{"formula": "amorphous SiO₂ surface with 4.1 OH groups per nm²", "case": "band of the antisymmetric Si-O stretch of O bonded to C and Si (mixed with the skeletal bend at Si bonded to C and three O; O-C stretch of CH3 bonded to O; one mode per cell) at the reacting site after the step O-H* + Si(nPr)(OMe)3 → O-Si(nPr)(OMe)2* + MeOH, 1.5 nm² surface cell", "xc": "DFT (PBEsol)", "remark": "one small patch, and a learned potential made the glass; another conformer than in r2SCAN+rVV10; the product may have lower forms", "mean length of the stretching bonds [Å]": 1.652}